Calculated properties

interstitial H atom in a stack of amorphous HfO2 and amorphous SiO2 contacted on both sides by TiN(001) electrodes, with 1.7 additional O atoms per square nanometre, 8.5 Å from the electrode's outer plane at interface 1 (with the amorphous HfO2) and 3.7 Å from the boundary between the oxides, in the amorphous HfO2, 8.6×10¹³ per cm² / DFT-HSE06 (remark: one site in one model; includes a wider rearrangement of the stack; a lone defect's would differ; only one void was searched; not checked against measurements) / formation energy at the electrode's Fermi level (against H2 molecules): -0.26 eV